Computed values

Q: What does r2SCAN give for tetragonal GaSiSnY (space group P4/mmm, No. 123) ((110)-plane biaxial strain: +1%)?
A: The volume is 21.4 Å³/atom.

Task: estimate the MACE-MPA-0 (machine-learned potential) result for rhombohedral Pt3Se5Te (space group R3, No. 146) (remark: doubtful: it includes the strain energy of another functional's geometry).
Answer: formation energy -0.37 eV/atom

Task: estimate the PBEsol result for tetragonal AgCa2Pd4Sb3 (space group P-4m2, No. 115).
Answer: formation energy -0.66 eV/atom

Q: What does LDA give for tetragonal FePd7 (space group I4/mmm, No. 139)?
A: The density of states within about 0.2 eV of the Fermi level is 2.287 states/eV per atom, the largest spin moment on one atom is 0.000 μB and the spin polarisation near the Fermi level is -22.91 %.

Q: What does r2SCAN give for FePtPd2 (space group P3m1) (spins up-up-down-down)?
A: The net magnetic moment is 0.00 μB/atom.

Task: estimate the PBEsol result for monoclinic CaMg4O8Sr3 (space group Pm, No. 6).
Answer: formation energy -2.77 eV/atom

Task: estimate the LDA result for orthorhombic AgClH2O (space group Pmma, No. 51).
Answer: elastic Debye temperature 190.4 K

Q: What does DD-r²SCANH give for trigonal CaCl6CsSb (space group P312, No. 149) ((0001)-plane biaxial strain: +0.5%)?
A: The calculated smallest direct gap is 6.001 eV and the median energy of the optical transitions is 10.79 eV.

Task: estimate the MACE-MPA-0+D3(BJ) (machine-learned potential) result for monoclinic AuGaOS (space group P2_1/c, No. 14) (remark: without LO-TO splitting).
Answer: highest zone-center phonon frequency 696 cm-1

Task: estimate the r2SCAN result for orthorhombic AgIn3NiRh (space group Amm2, No. 38) ((001)-plane biaxial strain: +1%) (remark: doubtful).
Answer: energy relative to the unstrained cell 1.968 meV/atom

Q: What does PBEsol give for rhombohedral As2Ga5N2P (space group R3m, No. 160)?
A: The volume is 17.4 Å³/atom.

Task: estimate the rev-vdW-DF2 result for rhombohedral BrPPbSr (space group R3m, No. 160).
Answer: onset of strong absorption (10 per μm) 2.204 eV, reflectance at 589 nm 31.97 %, refractive index at 589 nm 3.560, extinction coefficient at 589 nm 0.373, refractive index at 193 nm 1.050 and extinction coefficient at 193 nm 1.528

Q: What does LDA give for rhombohedral AuFe (space group R-3m, No. 166) (remark: doubtful: it includes the strain energy of another functional's geometry)?
A: The formation energy is 0.33 eV/atom.

Q: What does r2SCAN give for Ni3Ag3Sn2 (space group P4mm)?
A: The formation energy is 0.03 eV/atom.

Q: What does PBEsol give for cubic PuRu (space group Pm-3m, No. 221) (uniaxial strain ε = +1.6% along [110]) (remark: doubtful)?
A: The calculated band gap is 0.00 eV.

Task: estimate the r2SCAN result for CuIn5 (space group P4/mmm) (-3% biaxial strain in the (100) plane).
Answer: density of states within about 0.2 eV of the Fermi level 0.420 states/eV per atom, energy relative to the unstrained cell 6.563 meV/atom and mean in-plane stress, positive in tension -1.742 GPa

Q: What does LDA give for ZrMo2Se4Te2 (space group Cm) (+1.5% biaxial strain in the (010) plane)?
A: The density of states within about 0.2 eV of the Fermi level is 0.487 states/eV per atom.

Q: What does HSE06 give for Sc3FeO6 (space group Cmc21) (remark: not the ground state)?
A: The onset of strong absorption (10 per μm) is 4.865 eV, the reflectance at 589 nm is 12.57 %, the refractive index at 589 nm is 2.099, the extinction coefficient at 589 nm is 0.000, the refractive index at 193 nm is 2.389 and the extinction coefficient at 193 nm is 0.651.

Q: What does HSE06 give for B4N2PSb (space group Cm) (-1% biaxial strain in the (100) plane)?
A: The calculated band gap is 0.00 eV.

Task: estimate the EAM (force field) result for tetragonal Co3Pd5Pt2 (space group P4/mmm, No. 123).
Answer: lowest optical phonon at the zone centre (negative if imaginary) 42.66 cm⁻¹

Task: estimate the r2SCAN result for ScPt2Ga7 (space group I4/mmm) (-1.2% biaxial strain in the (110) plane).
Answer: strain normal to the (110) plane 1.520 %

Task: estimate the optPBE-vdW result for trigonal Au2Ba3P4Zn2 (space group P-3m1, No. 164).
Answer: density of states within about 0.4 eV of the Fermi level 0.142 states/eV per atom

Task: estimate the HSE06 result for monoclinic GeSbTe3 (space group P2_1/m, No. 11) (strained +0.75% in shear between [010] and [100]) (remark: doubtful).
Answer: density of states within about 0.2 eV of the Fermi level 0.409 states/eV per atom

Q: What does vdW-DF-cx give for tetragonal CdF6MgTl2 (space group P4/mmm, No. 123)?
A: The mean electron effective mass is 0.50 m_e.